{"formula": "wurtzite CoO(0001) with 5.7 bridging OH per nm² (a model of cobalt's native oxide) versus amorphous SiO2 with 4.1 OH per nm²", "case": "initial uptake of tricarbonyl(trimethylenemethane)ruthenium after the inhibitor acetylacetone (enol) (100 Pa; a full layer wherever it stays), precursor at 10 Pa", "xc": "transition-state theory on HSE06-D3(BJ)//r2SCAN+rVV10 (no better than guessing on published processes)", "remark": "r2SCAN+rVV10 missed its lab check on sticking probabilities; first steps on ideal surfaces, not a film's selectivity; one patch of a glass that a learned potential made; the reference surface relaxed to a lower form; the slab has a lower form; this approach missed its lab check on selectivity; uptake on oxidised Co is rough", "log10 of the uptake rate on oxidised Co over that on SiO2 (150 °C)": -21.9}